{"compound": "Zn₂₄Se₆S₁₇", "space_group": "Pm, No. 6", "method": "G0W0@r2SCAN (with r2SCAN's spin-orbit coupling added)", "calculated G0W0+SOC direct band gap [eV]": 3.13, "calculated difference between the direct and fundamental band gaps (G0W0+SOC) [eV]": 0.09}
{"compound": "BiRuO₄", "space_group": "P2₁/c, No. 14", "method": "DFT-HSE06", "calculated Eg [eV]": 1.35}
{"compound": "Li₂Cr₂O₇", "space_group": "C2/c, No. 15", "method": "DFT-r2SCAN", "formation energy from the elements [eV per atom]": -1.98}
{"compound": "La₅LuSi₁₂N₂₂", "space_group": "P4nc, No. 104", "method": "an estimate of Ce³⁺'s light (r2SCAN+U ΔSCF and a learned potential's force constants, scaled to measurement)", "estimated photon energy of 5d → 4f emission from trivalent cerium [eV]": 2.41}
{"compound": "ErCuO₂", "space_group": "P6₃/mmc, No. 194", "method": "DFT-HSE06", "remark": "4f levels left out", "calculated smallest direct band-gap energy Eg,dir [eV]": 4.09, "calculated band gap including spin-orbit coupling [eV]": 3.97}
{"compound": "Y₁₂Nb₃MoO₂₇N", "space_group": "P1, No. 1", "method": "DFT-HSE06", "magnetic moment per atom [μB/atom]": 0.00}
{"compound": "MgSnF₄", "space_group": "P1̄, No. 2", "method": "DFT-r2SCAN", "magnetic moment per atom [μB/atom]": 0.00}
{"compound": "HfAl₄C₄", "space_group": "P3m1, No. 156", "method": "DFT-r2SCAN", "formation energy from the elements [eV per atom]": -0.32}
{"compound": "Ba₂Ta₂O₇", "space_group": "I4/mmm, No. 139", "method": "G0W0@r2SCAN", "calculated Eg^G₀W₀ [eV]": 4.10}
{"compound": "MgZn₅BeAl₁₀GeO₂₄", "space_group": "Cm, No. 8", "method": "DFT-r2SCAN", "shear modulus of elasticity [GPa]": 109, "Young's modulus (Y) [GPa]": 279}
{"compound": "Si5O4N4", "space_group": "Pmc21", "method": "DFT-r2SCAN", "decomposition energy (negative if stable) [meV per atom]": 5}
{"compound": "Ho₃Cu₃AlSi₂", "space_group": "Amm2, No. 38", "method": "DFT-r2SCAN", "cell volume per atom [Å³/atom]": 17.8}